Calculated properties

Y6CoBi2 (P-62m) by r2SCAN+rVV10 → electron occupation of the 6p subshell per bismuth atom 3.8, Bi 6p-band center vs. EF (occupied states) -3.01 eV
LaPdGa (P-62m) by DFT (r2SCAN) → electron occupation of the 4s subshell per gallium atom 1.2, Ga 4s-band center vs. EF (occupied states) -6.11 eV, electron occupation of the 4p subshell per gallium atom 2.1, Ga 4p-band center vs. EF (occupied states) -2.26 eV
HfPdZn4 (P6/mmm) by DFT (r2SCAN) → electron occupation of the 5d subshell per hafnium atom 3.8, Hf 5d-band center vs. EF (occupied states) -2.37 eV, electron occupation of the 4d subshell per palladium atom 9.4, Pd 4d-band center vs. EF (occupied states) -3.48 eV, electron occupation of the 3d subshell per zinc atom 10, Zn 3d-band center vs. EF (occupied states) -7.66 eV
Hf3 P2 Ru3 Si1 (P-62m, no. 189) by DFT (r2SCAN) → electron occupation of the 5d subshell per hafnium atom 3.1, Hf 5d-band center vs. EF (occupied states) -3.51 eV, electron occupation of the 4d subshell per ruthenium atom 7.4, Ru 4d-band center vs. EF (occupied states) -3.05 eV, electron occupation of the 3p subshell per silicon atom 2.8, Si 3p-band center vs. EF (occupied states) -4.43 eV
P1 Ti3 (I-4, no. 82) by DFT (r2SCAN) → electron occupation of the 3d subshell per titanium atom 3.0, Ti 3d-band center vs. EF (occupied states) -1.45 eV, electron occupation of the 3p subshell per phosphorus atom 3.9, P 3p-band center vs. EF (occupied states) -4.41 eV
C3 Ta1 Zr2 (I4/mmm, no. 139) by DFT (r2SCAN) → electron occupation of the 4d subshell per zirconium atom 2.8, electron occupation of the 5d subshell per tantalum atom 3.6, electron occupation of the 2p subshell per carbon atom 3.3, C 2p-band center vs. EF (occupied states) -3.59 eV
Hf1 Na2 O6 Te1 (R-3, no. 148) by DFT (r2SCAN) → electron occupation of the 5d subshell per hafnium atom 1.8, occupied Hf 5d band centre relative to the VBM -3.23 eV, electron occupation of the 5s subshell per tellurium atom 0.6, occupied Te 5s band centre relative to the VBM -9.22 eV, electron occupation of the 5p subshell per tellurium atom 1.2, occupied Te 5p band centre relative to the VBM -5.40 eV
cubic ZrOS by DFT (r2SCAN) → electron occupation of the 4d subshell per zirconium atom 2.1, occupied Zr 4d band centre relative to the VBM -3.62 eV, electron occupation of the 2p subshell per oxygen atom 4.9, occupied O 2p band centre relative to the VBM -3.85 eV, electron occupation of the 3p subshell per sulfur atom 4.7, occupied S 3p band centre relative to the VBM -1.72 eV
Al3 Ru1 Zr2 (R-3m, no. 166) by DFT (r2SCAN) → electron occupation of the 4d subshell per zirconium atom 3.0, Zr 4d-band center vs. EF (occupied states) -1.72 eV, electron occupation of the 4d subshell per ruthenium atom 7.5, Ru 4d-band center vs. EF (occupied states) -2.31 eV, electron occupation of the 3p subshell per aluminum atom 2.3, Al 3p-band center vs. EF (occupied states) -3.20 eV
Ba3Bi2F (Cmcm) by r2SCAN+rVV10 → electron occupation of the 2p subshell per fluorine atom 5.7, F 2p-band center vs. EF (occupied states) -6.39 eV
Ca1 Mg2 O8 Rh3 (R3m, no. 160) by DFT (r2SCAN) → electron occupation of the 4d subshell per rhodium atom 7.2, Rh 4d-band center vs. EF (occupied states) -2.60 eV, electron occupation of the 2p subshell per oxygen atom 5.1, O 2p-band center vs. EF (occupied states) -4.10 eV
Ac1 Ba1 Br1 O2 (I4mm, no. 107) by r2SCAN+rVV10 → electron occupation of the 2p subshell per oxygen atom 4.9, occupied O 2p band centre relative to the VBM -0.90 eV, electron occupation of the 4p subshell per bromine atom 5.5, occupied Br 4p band centre relative to the VBM -2.48 eV
Cr1 Ir1 V14 (Cmmm, no. 65) by DFT (r2SCAN) → electron occupation of the 3d subshell per vanadium atom 4.0, V 3d-band center vs. EF (occupied states) -1.43 eV, electron occupation of the 3d subshell per chromium atom 5.2, Cr 3d-band center vs. EF (occupied states) -1.60 eV, electron occupation of the 5d subshell per iridium atom 7.8, Ir 5d-band center vs. EF (occupied states) -4.07 eV
F9 O3 Ru4 (P1, no. 1) by DFT (r2SCAN) → electron occupation of the 4d subshell per ruthenium atom 5.9, occupied Ru 4d band centre relative to the VBM -3.21 eV, electron occupation of the 2p subshell per oxygen atom 4.6, occupied O 2p band centre relative to the VBM -5.06 eV, electron occupation of the 2p subshell per fluorine atom 5.5, occupied F 2p band centre relative to the VBM -5.58 eV
Ag1 N1 Sc1 Zr2 (P4/mmm, no. 123) by DFT (r2SCAN) → electron occupation of the 2p subshell per nitrogen atom 4.1, N 2p-band center vs. EF (occupied states) -4.79 eV
O11 Zr6 (Pmm2, no. 25) by DFT (r2SCAN) → electron occupation of the 4d subshell per zirconium atom 1.8, occupied Zr 4d band centre relative to the VBM -6.16 eV, electron occupation of the 2p subshell per oxygen atom 4.9, occupied O 2p band centre relative to the VBM -5.66 eV
As1 C2 Ge1 Mn4 (P-6m2, no. 187) by DFT (r2SCAN) → electron occupation of the 2p subshell per carbon atom 3.5, C 2p-band center vs. EF (occupied states) -5.22 eV, electron occupation of the 4s subshell per arsenic atom 1.7, As 4s-band center vs. EF (occupied states) -12.25 eV, electron occupation of the 4p subshell per arsenic atom 3.7, As 4p-band center vs. EF (occupied states) -4.79 eV
Au1 Cu3 Sc2 (P4mm, no. 99) by DFT (r2SCAN) → electron occupation of the 3d subshell per scandium atom 2.0, Sc 3d-band center vs. EF (occupied states) -2.22 eV, electron occupation of the 3d subshell per copper atom 9.7, Cu 3d-band center vs. EF (occupied states) -3.15 eV, electron occupation of the 5d subshell per gold atom 9.6, Au 5d-band center vs. EF (occupied states) -5.24 eV
C14H19NO5S (P2_1, no. 4) by r2SCAN+rVV10 → electron occupation of the 2p subshell per carbon atom 2.8, occupied C 2p band centre relative to the VBM -4.38 eV, electron occupation of the 1s subshell per hydrogen atom 0.7, occupied H 1s band centre relative to the VBM -4.72 eV, electron occupation of the 2p subshell per oxygen atom 4.6, occupied O 2p band centre relative to the VBM -3.91 eV
C6H16N6NiS2 (P-1) by r2SCAN+rVV10 → electron occupation of the 3d subshell per nickel atom 8.7, occupied Ni 3d band centre relative to the VBM -1.21 eV, electron occupation of the 2p subshell per carbon atom 2.7, occupied C 2p band centre relative to the VBM -6.20 eV, electron occupation of the 2p subshell per nitrogen atom 3.4, occupied N 2p band centre relative to the VBM -5.48 eV
C10H12N2 (P2_1/c, no. 14) by r2SCAN+rVV10 → electron occupation of the 2p subshell per carbon atom 2.9, occupied C 2p band centre relative to the VBM -4.94 eV, electron occupation of the 1s subshell per hydrogen atom 0.7, occupied H 1s band centre relative to the VBM -6.60 eV, electron occupation of the 2p subshell per nitrogen atom 3.5, occupied N 2p band centre relative to the VBM -6.25 eV
Ba2 Bi1 Co1 O5 (Cmc2_1, no. 36) by r2SCAN+U → electron occupation of the 5p subshell per barium atom 5.9, occupied Ba 5p band centre relative to the VBM -11.20 eV, electron occupation of the 6s subshell per bismuth atom 1.7, occupied Bi 6s band centre relative to the VBM -8.34 eV, electron occupation of the 6p subshell per bismuth atom 1.5, occupied Bi 6p band centre relative to the VBM -3.31 eV
Ag4 Bi1 F7 (C2/m, no. 12) by r2SCAN+rVV10 → electron occupation of the 4d subshell per silver atom 9.9, occupied Ag 4d band centre relative to the VBM -1.73 eV, electron occupation of the 6s subshell per bismuth atom 1.8, occupied Bi 6s band centre relative to the VBM -8.10 eV, electron occupation of the 6p subshell per bismuth atom 1.0, occupied Bi 6p band centre relative to the VBM -5.54 eV
Ag1 Ca12 Sr3 (P4/mmm, no. 123) by DFT (r2SCAN) → electron occupation of the 4d subshell per silver atom 9.9, Ag 4d-band center vs. EF (occupied states) -4.38 eV